First-principles data

According to MACE-MPA-0 (machine-learned potential), CdZnGeO4 (Pmc2_1) has a volume of 11 Å³ per atom.